Simulation summary

Crystal	Space group	Theory	Theoretical band gap [eV]
Ca3PdSn3Ge2	P-62m	HSE	0.00